Calculated properties

Crystal, System, Method, Remark, Segregation energy from a substitutional site in bulk WSi2 (negative if bound) [eV]
Ta replacing W at the (211) twin in C11b-structured WSi2, "solute on the W site 1.6 Å away from the interface plane, boundary area of 0.85 nm² per solute atom", DFT-r2SCAN, not checked against measurements, 0.01